Calculated properties

r²SCAN+rVV10 predicts that an interstitial Ti atom (Tiᵢ) in AlSb [#216] (remark: the spin is unsure; a lower state may be missing) has an unpaired electron number in the q = +2 state of 2, an unpaired electron number in the q = +1 state of 3, an unpaired electron number in the q = 0 state of 2, a Ti local moment for q = +2 (PAW sphere) of 1.47 μB, a Ti local moment for q = +1 (PAW sphere) of 1.83 μB and a Ti local moment for q = 0 (PAW sphere) of 1.45 μB. DFT-r2SCAN predicts that an interstitial Ti atom (Tiᵢ) in alpha-Ga₂O₃ (remark: the spin is unsure; a lower state may be missing; the guest may have taken a host atom's site) has an unpaired electron number in the q = +4 state of 0.0. DFT-r2SCAN predicts that Ca on Al's site in InAl7N8 [Cm] (an ordered alloy, on the 2a site with 4 N neighbours at a mean 1.91 Å) has an unpaired electron number in the q = 0 state of 1 and an unpaired electron number in the q = -1 state of 0.0. DFT-r2SCAN gives a Na dopant on a Ta site (NaTa) in B-Ta₂O₅ [#15] (remark: a lower state may be missing; the spin is unsure) an unpaired electron number in the q = +3 state of 1. DFT-r2SCAN predicts that an Al dopant on a Hf site (AlHf) in HfSiO₄ [#141] has an unpaired electron number in the q = +1 state of 0.0, an unpaired electron number in the q = 0 state of 1 and an unpaired electron number in the q = -1 state of 0.0. DFT-r2SCAN predicts that an interstitial Ru atom (Ruᵢ) in zinc-blende ZnSe [#216] (remark: the spin is unsure; a lower state may be missing) has an unpaired electron number in the q = +2 state of 0.0, an unpaired electron number in the q = +1 state of 1, an unpaired electron number in the q = 0 state of 2, a Ru local moment for q = +1 (PAW sphere) of 0.87 μB and a Ru local moment for q = 0 (PAW sphere) of 1.72 μB. r²SCAN+rVV10 gives Cu at the B position in h-BN [P63/mmc, no. 194] (remark: the spin is unsure) an unpaired electron number in the q = +1 state of 3, an unpaired electron number in the q = 0 state of 2, an unpaired electron number in the q = -1 state of 1, an unpaired electron number in the q = -2 state of 0.0, a Cu local moment for q = +1 (PAW sphere) of 0.74 μB and a Cu local moment for q = 0 (PAW sphere) of 0.69 μB. DFT-r2SCAN predicts that an interstitial Ru atom (Ruᵢ) in ferroelectric NbLiO₃ [#161] (remark: the spin is unsure; a lower state may be missing; the guest may have taken a host atom's site) has an unpaired electron number in the q = +5 state of 3, an unpaired electron number in the q = +4 state of 2, an unpaired electron number in the q = +3 state of 1, an unpaired electron number in the q = +2 state of 0.0, a Ru local moment for q = +5 (PAW sphere) of 2.08 μB and a Ru local moment for q = +4 (PAW sphere) of 1.54 μB. DFT-r2SCAN predicts that a Sn dopant on a P site (SnP) in zinc-blende GaP [#216] has an unpaired electron number in the q = +1 state of 0.0, an unpaired electron number in the q = 0 state of 1, an unpaired electron number in the q = -1 state of 0.0 and a Sn local moment for q = 0 (PAW sphere) of 0.20 μB. DFT-r2SCAN gives a B dopant on an Al site (BAl) in α-AlF₃ an unpaired electron number in the q = +1 state of 1, an unpaired electron number in the q = 0 state of 0.0, an unpaired electron number in the q = -1 state of 1 and a B local moment for q = -1 (PAW sphere) of 0.52 μB. DFT-r2SCAN gives a F dopant on an O site (FO) in cubic Sc₂O₃ an unpaired electron number in the q = +1 state of 0.0, an unpaired electron number in the q = 0 state of 1 and an unpaired electron number in the q = -1 state of 0.0. r²SCAN+rVV10 predicts that an interstitial Ti atom (Tiᵢ) in tungstenite (WS₂) [#194] (remark: the spin is unsure; a lower state may be missing) has an unpaired electron number in the q = +2 state of 2, an unpaired electron number in the q = +1 state of 3, an unpaired electron number in the q = 0 state of 4, a Ti local moment for q = +2 (PAW sphere) of 1.50 μB, a Ti local moment for q = +1 (PAW sphere) of 1.79 μB and a Ti local moment for q = 0 (PAW sphere) of 1.81 μB.